Calculated properties

1. chalcopyrite silver gallium disulfide, B at the Ga position (B(Ga)), 25% B doping: DD-PBE0 theoretical maximum bandgap in the neighbourhood of the Fermi energy 2.535 eV, theoretical electronic gap between occupied and empty levels 2.535 eV; vs experiment: undoped AgGaS2 (I-42d): band gap = 2.56 eV
2. SnCrS2 (P-1): r²SCAN density of states N(E) averaged over approximately E_F ± 0.4 eV 0.355 states/eV per atom, largest single-site spin moment (m_max) 2.786 μB